Computed values

[r2SCAN+rVV10] orthorhombic As3Ge3K in Pnma, #62, absolute temperature 600 K: median mean free path (MFP) of heat-conducting phonons = 10 nm, median phonon group velocity (heat-carrying modes) = 1.7 km s⁻¹, median τph (heat carriers) = 5.1 ps
[r2SCAN meta-GGA] ZrTiN2 in P4/mmm, at 600 K: median mean free path (MFP) of heat-conducting phonons = 31 nm, median phonon group velocity (heat-carrying modes) = 4.4 km s⁻¹, median τph (heat carriers) = 7.0 ps
[r2SCAN meta-GGA] monoclinic CuO10P2Ti2 in P2_1/c, #14, absolute temperature 600 K: median mean free path (MFP) of heat-conducting phonons = 4.9 nm, median phonon group velocity (heat-carrying modes) = 3.1 km s⁻¹, median τph (heat carriers) = 1.7 ps
[r2SCAN+rVV10] orthorhombic BaS4Y2 in Cmcm, #63, absolute temperature 600 K: median mean free path (MFP) of heat-conducting phonons = 16 nm, median phonon group velocity (heat-carrying modes) = 2.5 km s⁻¹, median τph (heat carriers) = 5.6 ps
[r2SCAN+rVV10] rhombohedral In3S8TiY3 in R-3m, #166, absolute temperature 300 K: median mean free path (MFP) of heat-conducting phonons = 2.2 nm, median phonon group velocity (heat-carrying modes) = 1.7 km s⁻¹, median τph (heat carriers) = 1.3 ps
[r2SCAN meta-GGA] triclinic Cu3(PO4)2 (copper(II) phosphate) in P-1, #2, absolute temperature 300 K: median mean free path (MFP) of heat-conducting phonons = 17 nm, median phonon group velocity (heat-carrying modes) = 2.9 km s⁻¹, median τph (heat carriers) = 6.2 ps
[r2SCAN+rVV10] TlBaAsS4 in P21/m, at 300 K: median mean free path (MFP) of heat-conducting phonons = 13 nm, median phonon group velocity (heat-carrying modes) = 1.3 km s⁻¹, median τph (heat carriers) = 8.8 ps
[r2SCAN meta-GGA] ZnSn(BO3)2 in R-3, at 600 K: median mean free path (MFP) of heat-conducting phonons = 17 nm, median phonon group velocity (heat-carrying modes) = 3.7 km s⁻¹, median τph (heat carriers) = 4.0 ps
[r2SCAN meta-GGA] orthorhombic Ca2Cu3O5 in Cmmm, #65, absolute temperature 300 K: median mean free path (MFP) of heat-conducting phonons = 9.3 nm, median phonon group velocity (heat-carrying modes) = 3.7 km s⁻¹, median τph (heat carriers) = 2.8 ps
[r2SCAN+rVV10] orthorhombic Cu3NbSe2Te2 in Cmm2, #35, absolute temperature 300 K: median mean free path (MFP) of heat-conducting phonons = 86 nm, median phonon group velocity (heat-carrying modes) = 1.8 km s⁻¹, median τph (heat carriers) = 41 ps
[r2SCAN+U] trigonal IrMnO6Sc in P-31c, #163, absolute temperature 600 K: median mean free path (MFP) of heat-conducting phonons = 11 nm, median phonon group velocity (heat-carrying modes) = 3.3 km s⁻¹, median τph (heat carriers) = 3.3 ps
[r2SCAN+rVV10] trigonal Ba2Sb2Sr in P-3m1, #164, absolute temperature 300 K: median mean free path (MFP) of heat-conducting phonons = 16 nm, median phonon group velocity (heat-carrying modes) = 1.7 km s⁻¹, median τph (heat carriers) = 8.4 ps
[r2SCAN meta-GGA] triclinic K4O4Pb in P-1, #2, absolute temperature 300 K: median mean free path (MFP) of heat-conducting phonons = 15 nm, median phonon group velocity (heat-carrying modes) = 1.8 km s⁻¹, median τph (heat carriers) = 7.0 ps
[r2SCAN meta-GGA] triclinic AlCa2FO9Si2Ti in P1, #1, absolute temperature 600 K: median mean free path (MFP) of heat-conducting phonons = 2.7 nm, median phonon group velocity (heat-carrying modes) = 3.4 km s⁻¹, median τph (heat carriers) = 0.78 ps
[r2SCAN meta-GGA] Ba3Hf2TiO9 in P-3m1, at 600 K: median mean free path (MFP) of heat-conducting phonons = 6.3 nm, median phonon group velocity (heat-carrying modes) = 2.7 km s⁻¹, median τph (heat carriers) = 2.9 ps
[r2SCAN meta-GGA] rhombohedral B4BiGa3O12 in R32, #155, absolute temperature 300 K: median mean free path (MFP) of heat-conducting phonons = 18 nm, median phonon group velocity (heat-carrying modes) = 2.5 km s⁻¹, median τph (heat carriers) = 8.8 ps